Calculated properties

silver vanadium oxide (AgVO3) (Pnma)
functional: r2SCAN
energy of formation: -1.81 eV/atom

PbMg2O4 (Fd-3m), start: r²SCAN
functional: G0W0@r2SCAN
least direct gap by G0W0 from r2SCAN: 2.65 eV
excess of the least direct gap over the band gap by G0W0 from r2SCAN: 0.00 eV

iridium indium antimonide (IrIn31Sb32) (Cm)
functional: RPBE
remark: +2.49 eV and +2.95 eV on other faces
adsorption energy of C by RPBE: 2.31 eV

strontium palladium selenide (Sr4PdSe3) (Pm-3m)
functional: HSE06
calculated band gap: 2.27 eV

intermetallic Rh2NbAl (I4/mmm)
functional: revTPSS
energy of formation: -0.71 eV/atom

Pb2ZnSeF4 (Imm2)
functional: HSE06
calculated least direct gap: 2.88 eV
calculated band gap with spin-orbit coupling: 2.76 eV

intermetallic Y3Ni3Ir (R-3), (14-50) facet, non-spin-polarized
functional: r2SCAN
work function: 3.52 eV

ordered In0.25Al0.75P (Pmc2_1), Si(P)
functional: the study of a defect (r2SCAN, against HSE06's band edges, with one trapped carrier's self-interaction removed)
defect's formation energy in mid-gap, under the growth that favours it: 1.43 eV